r2SCAN+SOC gives PbVO2H (P4/mmm) (on the lattice of BaVO2H) an average DOS within approximately ±0.2 eV of the Fermi level of 0.395 states/eV per atom, a largest on-site spin moment of 1.803 Bohr magnetons and a maximum absolute m_orb over all atomic sites of 0.007 Bohr magnetons.

TASK gives Be2Pb2P3Sb (#5) an average DOS within approximately ±0.2 eV of the Fermi level of 0.038 states/eV per atom.

r2SCAN gives B2 TiRu (#221) (+4.5% shear strain between [001] and [110]) an average DOS within approximately ±0.2 eV of the Fermi level of 0.226 states/eV per atom, a mean carrier speed at the Fermi energy of 7.468 10⁵ m/s, a strain-induced change in total energy of 8.363 meV/atom and a tangential stress of 4.097 GPa.

LDA predicts that MgTiZr2C (#123) has an average DOS within approximately ±0.2 eV of the Fermi level of 0.664 states/eV per atom.

LDA predicts that Ti4GaO2S (#187) has an average DOS within approximately ±0.2 eV of the Fermi level of 0.779 states/eV per atom.

LDA predicts that NiPt5Fe2 (I4/mmm) (-2.4% biaxial strain in the (001) plane) has an average DOS within approximately ±0.2 eV of the Fermi level of 1.226 states/eV per atom, a degree of spin polarisation around E_F of -56.80 % and a largest on-site spin moment of 2.987 Bohr magnetons.

TM predicts that ZrAuGa2 (#123) (remark: doubtful: the k-mesh, or the interpolation on it, may be too coarse) has an average DOS within approximately ±0.2 eV of the Fermi level of 0.357 states/eV per atom.

rev-vdW-DF2 predicts that Nb7Au (P4/mmm) has an average DOS within approximately ±0.2 eV of the Fermi level of 0.918 states/eV per atom.

HSE03 predicts that LaLi4In (Cmmm) has an average DOS within approximately ±0.2 eV of the Fermi level of 0.522 states/eV per atom.

AM05 gives Lu3YO (#221) (at 0.5 GPa) an average DOS within approximately ±0.2 eV of the Fermi level of 1.147 states/eV per atom.

PBEsol gives V2Ni (#69) an average DOS within approximately ±0.2 eV of the Fermi level of 0.987 states/eV per atom and a mean carrier speed at the Fermi energy of 3.399 10⁵ m/s.

r2SCAN gives InHfZn (#107) an average DOS within approximately ±0.2 eV of the Fermi level of 0.469 states/eV per atom, a mean carrier speed at the Fermi energy of 5.737 10⁵ m/s, a Drude plasma energy ħω_p averaged over directions of 5.052 eV, a basal-plane Drude plasma energy ħω_p of 5.735 eV, a Drude plasma energy ħω_p along the c axis of 3.287 eV and a directionally averaged resistivity–mean free path product of 13.11 10⁻¹⁶ Ω m².

LDA gives Zr2VS2Se4 (#156) an average DOS within approximately ±0.2 eV of the Fermi level of 0.379 states/eV per atom, a degree of spin polarisation around E_F of 51.12 % and a largest on-site spin moment of 1.080 Bohr magnetons.

LDA gives Cu5Ge (#155) (+2.4% biaxial strain in the (0001) plane) an average DOS within approximately ±0.2 eV of the Fermi level of 0.300 states/eV per atom, a strain-induced change in total energy of 11.62 meV/atom and a mean biaxial stress (tension positive) of 6.074 GPa.

HSE06 gives PtTe2 (platinum ditelluride) (#58) an average DOS within approximately ±0.2 eV of the Fermi level of 0.589 states/eV per atom.

HSE06 gives CrRh2 (P63/mmc) (-1% biaxial strain in the (11-20) plane) an average DOS within approximately ±0.2 eV of the Fermi level of 0.537 states/eV per atom, a strain-induced change in total energy of 4.869 meV/atom and a mean biaxial stress (tension positive) of -6.124 GPa.

r2SCAN+rVV10 predicts that Zr4InO2Se (P-6m2) has an average DOS within approximately ±0.2 eV of the Fermi level of 0.617 states/eV per atom.

r2SCAN+rVV10 gives Pd7Li (Fm-3m) (on the lattice of Pd7Ni) an average DOS within approximately ±0.2 eV of the Fermi level of 1.403 states/eV per atom.

r2SCAN+SOC gives YPdMgGe2 (#119) an average DOS within approximately ±0.2 eV of the Fermi level of 0.213 states/eV per atom.

PBEsol predicts that SrPt2Cu3 (#191) (on the lattice of SrPt2Au3) has an average DOS within approximately ±0.2 eV of the Fermi level of 0.419 states/eV per atom, a Drude plasma energy ħω_p averaged over directions of 4.817 eV, a basal-plane Drude plasma energy ħω_p of 4.328 eV, a Drude plasma energy ħω_p along the c axis of 5.671 eV, a directionally averaged resistivity–mean free path product of 14.67 10⁻¹⁶ Ω m² and a resistivity–mean free path product in the basal plane of 17.36 10⁻¹⁶ Ω m².

r2SCAN+SOC gives Zr5Si (#65) an average DOS within approximately ±0.2 eV of the Fermi level of 1.257 states/eV per atom.

PBEsol gives Sc3As2Se (Immm) an average DOS within approximately ±0.2 eV of the Fermi level of 0.306 states/eV per atom, a Hill shear modulus of 60.76 GPa, a VRH Young's modulus of 149.4 GPa, a polycrystalline Poisson's ratio ν (Hill average) of 0.230, an aggregate compressional wave velocity V_P of 5.828 km/s and an isotropic aggregate V_S of 3.453 km/s.

SCAN gives SrTiPt2Al (#119) an average DOS within approximately ±0.2 eV of the Fermi level of 0.930 states/eV per atom.

PBEsol gives Y6Al2N (#225) an average DOS within approximately ±0.2 eV of the Fermi level of 0.685 states/eV per atom, a Hill shear modulus of 45.75 GPa, a VRH Young's modulus of 111.6 GPa, an elastic stiffness coefficient c11 of 118.5 GPa, an elastic stiffness coefficient c12 of 40.41 GPa and an elastic stiffness coefficient c44 of 50.84 GPa.